Computed values

According to ωB97M-V/SMD//B3LYP-D4 with no outer waters, aqueous [MoO3(C6H4O2)]²⁻ (distorted trigonal bipyramidal, singlet, ligand bound by 2 phenolic O; ligand, in any protonation state: catecholate) has a lowest Wiberg bond order from Mo to the ligand's phenolic O of 0.38, a highest Wiberg bond order from Mo to the ligand's phenolic O of 0.48 and a Wiberg bond index for Mo–O(oxido) of 1.45.